First-principles data

With r2SCAN+rVV10, we obtain for RbGeBr3 (Pna21) a mean energy of the filled bromine 4p states measured from the valence band edge of -2.80 eV. With r2SCAN+rVV10, we obtain for Tl2CdBr2Cl2 (Ama2) a mean energy of the filled bromine 4p states measured from the valence band edge of -1.68 eV, an electron occupation of the 3p subshell per chlorine atom of 5.5 and a mean energy of the filled chlorine 3p states measured from the valence band edge of -2.25 eV. Calculations on Cs2TeBr4Cl2 (I4/mmm) with r2SCAN+rVV10 yield a mean energy of the filled bromine 4p states measured from the valence band edge of -1.72 eV, an electron occupation of the 3p subshell per chlorine atom of 5.5 and a mean energy of the filled chlorine 3p states measured from the valence band edge of -2.24 eV. Calculations on AgLaBaSe3 (Pnma) with r2SCAN+rVV10 yield a mean energy of the filled lanthanum 4f states measured from the valence band edge of -1.30 eV, an electron occupation of the 4p subshell per selenium atom of 5.0 and a mean energy of the filled selenium 4p states measured from the valence band edge of -2.16 eV. With r2SCAN+rVV10, we obtain for AuLaBaTe2S (Cmcm) a mean energy of the filled gold 5d states measured from the valence band edge of -3.86 eV, an electron occupation of the 5s subshell per tellurium atom of 1.8, a mean energy of the filled tellurium 5s states measured from the valence band edge of -10.54 eV, an electron occupation of the 5p subshell per tellurium atom of 4.8, a mean energy of the filled tellurium 5p states measured from the valence band edge of -2.02 eV and an electron occupation of the 3p subshell per sulfur atom of 4.9. Calculations on ZnSnAsP (I212121) with DFT-r2SCAN yield a mean energy of the filled arsenic 4s states measured from the valence band edge of -10.84 eV, an electron occupation of the 4p subshell per arsenic atom of 4.0, a mean energy of the filled arsenic 4p states measured from the valence band edge of -2.78 eV, an electron occupation of the 3p subshell per phosphorus atom of 4.1 and a mean energy of the filled phosphorus 3p states measured from the valence band edge of -3.05 eV. With r2SCAN+rVV10, we obtain for GeIr2Se5 (P2/m) a mean energy of the filled selenium 4p states measured from the valence band edge of -3.64 eV. Calculations on BiBa2TlS5 (Cmc21) with r2SCAN+rVV10 yield a mean energy of the filled bismuth 6s states measured from the valence band edge of -9.67 eV, an electron occupation of the 6p subshell per bismuth atom of 2.2, an electron occupation of the 3p subshell per sulfur atom of 4.9 and a mean energy of the filled sulfur 3p states measured from the valence band edge of -1.78 eV. With r2SCAN+rVV10, we obtain for CuLaBaSe3 (Pnma) a mean energy of the filled copper 3d states measured from the valence band edge of -1.56 eV, an electron occupation of the 4p subshell per selenium atom of 5.0 and a mean energy of the filled selenium 4p states measured from the valence band edge of -2.32 eV. Calculations on HfCuRbTe2Se (Cmcm) with r2SCAN+rVV10 yield a mean energy of the filled tellurium 5s states measured from the valence band edge of -11.46 eV, an electron occupation of the 5p subshell per tellurium atom of 4.7, a mean energy of the filled tellurium 5p states measured from the valence band edge of -2.95 eV, an electron occupation of the 4p subshell per selenium atom of 4.8 and a mean energy of the filled selenium 4p states measured from the valence band edge of -3.74 eV. Calculations on CuNa2SbS3 (P21/c) with DFT-r2SCAN yield a mean energy of the filled sulfur 3p states measured from the valence band edge of -2.70 eV. With r2SCAN+rVV10, we obtain for CdRb2P2Se6 (P21/c) a mean energy of the filled selenium 4p states measured from the valence band edge of -1.99 eV. Calculations on GdBaLiS3 (Cmcm) with DFT-r2SCAN yield a mean energy of the filled sulfur 3p states measured from the valence band edge of -1.43 eV. With r2SCAN+rVV10, we obtain for KPbBiSe3 (P21/m) a mean energy of the filled bismuth 6s states measured from the valence band edge of -10.02 eV, an electron occupation of the 6p subshell per bismuth atom of 2.3, an electron occupation of the 4p subshell per selenium atom of 4.7 and a mean energy of the filled selenium 4p states measured from the valence band edge of -1.80 eV. Calculations on CuGa3As2Se2 (P-4m2) with DFT-r2SCAN yield a mean energy of the filled arsenic 4s states measured from the valence band edge of -11.59 eV, an electron occupation of the 4p subshell per arsenic atom of 3.6, a mean energy of the filled arsenic 4p states measured from the valence band edge of -3.68 eV, an electron occupation of the 4p subshell per selenium atom of 4.6 and a mean energy of the filled selenium 4p states measured from the valence band edge of -3.82 eV. With r2SCAN+rVV10, we obtain for In2Sr2BaAs4 (C2/m) a mean energy of the filled arsenic 4s states measured from the valence band edge of -10.42 eV, an electron occupation of the 4p subshell per arsenic atom of 4.3 and a mean energy of the filled arsenic 4p states measured from the valence band edge of -2.37 eV. With DFT-r2SCAN, we obtain for Ga2CuAsSe2 (I-4m2) a mean energy of the filled arsenic 4s states measured from the valence band edge of -11.63 eV, an electron occupation of the 4p subshell per arsenic atom of 3.7, a mean energy of the filled arsenic 4p states measured from the valence band edge of -3.75 eV, an electron occupation of the 4p subshell per selenium atom of 4.6 and a mean energy of the filled selenium 4p states measured from the valence band edge of -3.88 eV. With r2SCAN+rVV10, we obtain for TmDy3Tl4S8 (R-3m) a mean energy of the filled sulfur 3p states measured from the valence band edge of -2.65 eV. With r2SCAN+rVV10, we obtain for AuBiBr6 (P-1) a mean energy of the filled bromine 4p states measured from the valence band edge of -1.64 eV. With r2SCAN+U+rVV10, we obtain for MoTlCs2Cl6 (Fm-3m) a mean energy of the filled molybdenum 4d states measured from the valence band edge of -2.33 eV, an electron occupation of the 3p subshell per chlorine atom of 5.5 and a mean energy of the filled chlorine 3p states measured from the valence band edge of -2.05 eV. With r2SCAN+rVV10, we obtain for InBa2TlI6 (R3) a mean energy of the filled indium 5s states measured from the valence band edge of -2.60 eV, an electron occupation of the 5p subshell per indium atom of 1.0, an electron occupation of the 5p subshell per iodine atom of 5.6 and a mean energy of the filled iodine 5p states measured from the valence band edge of -1.93 eV. With r2SCAN+rVV10, we obtain for Sn2Se3S (P-1) a mean energy of the filled sulfur 3p states measured from the valence band edge of -2.21 eV. Calculations on Sn4GaSb5 (R3m) with r2SCAN+rVV10 yield a mean energy of the filled tin 5p states measured from the valence band edge of -3.02 eV, an electron occupation of the 5s subshell per antimony atom of 1.6, a mean energy of the filled antimony 5s states measured from the valence band edge of -9.44 eV, an electron occupation of the 5p subshell per antimony atom of 3.3 and a mean energy of the filled antimony 5p states measured from the valence band edge of -2.87 eV. Calculations on BiCs3Se3 (P213) with r2SCAN+rVV10 yield a mean energy of the filled selenium 4p states measured from the valence band edge of -0.79 eV. Calculations on CdTlKGeTe4 (I222) with r2SCAN+rVV10 yield a mean energy of the filled cadmium 4d states measured from the valence band edge of -8.17 eV, an electron occupation of the 4s subshell per germanium atom of 1.4, a mean energy of the filled germanium 4s states measured from the valence band edge of -8.82 eV, an electron occupation of the 4p subshell per germanium atom of 2.5, an electron occupation of the 5s subshell per tellurium atom of 1.8 and a mean energy of the filled tellurium 5s states measured from the valence band edge of -10.33 eV. With r2SCAN+rVV10, we obtain for DyNd2Tl3Te6 (C2/m) a mean energy of the filled tellurium 5s states measured from the valence band edge of -11.14 eV, an electron occupation of the 5p subshell per tellurium atom of 4.5 and a mean energy of the filled tellurium 5p states measured from the valence band edge of -2.61 eV. With r2SCAN+rVV10, we obtain for PbTe (Cmcm) a mean energy of the filled tellurium 5p states measured from the valence band edge of -1.86 eV. Calculations on SnGaAgSe4 (I-4) with r2SCAN+rVV10 yield a mean energy of the filled tin 5s states measured from the valence band edge of -7.91 eV, an electron occupation of the 5p subshell per tin atom of 2.0, an electron occupation of the 4p subshell per selenium atom of 4.5 and a mean energy of the filled selenium 4p states measured from the valence band edge of -2.44 eV. With r2SCAN+rVV10, we obtain for PdPb2Br6 (P21/c) a mean energy of the filled bromine 4p states measured from the valence band edge of -2.30 eV. With DFT-r2SCAN, we obtain for YLiAsH (P4/nmm) a mean energy of the filled hydrogen 1s states measured from the valence band edge of -4.62 eV. Calculations on KBiZnSe3 (P21/m) with r2SCAN+rVV10 yield a mean energy of the filled zinc 3d states measured from the valence band edge of -6.42 eV, an electron occupation of the 4p subshell per selenium atom of 4.9 and a mean energy of the filled selenium 4p states measured from the valence band edge of -1.85 eV. Calculations on HfCs2Br4Cl2 (C2/m) with r2SCAN+rVV10 yield a mean energy of the filled chlorine 3p states measured from the valence band edge of -1.85 eV.